When CH3C(O)O* + O* → CH2C(O)O* + OH* on Ir(211) is calculated with RPBE//rev-vdW-DF2, the ΔE‡ from the separately adsorbed reactants is 2.49 eV. We ran optB88-vdW//rev-vdW-DF2 on the reaction Ru(Me-amd)2(CO)2* + O* → Ru(Me-amd)(CO)2* + CH3NC(CH3)(O)NCH3* on Ru(10-11) (Me-amd: N,N'-dimethylacetamidinate) (remark: the same calculation in rev-vdW-DF2 missed its lab check; the saddle is only one stage's, and another may be higher; DFT didn't follow the whole path) and found that its ΔE‡ from the separately adsorbed reactants is 1.80 eV. When the reaction Mo(N(CH3)2)4* + H* → Mo(N(CH3)2)3* + HN(CH3)2* on Mo(110) precovered with 11.4 H per nm² (lateral cell area: 1.75 nm²) is calculated with RPBE//rev-vdW-DF2, the ΔE‡ from the separately adsorbed reactants is 1.66 eV.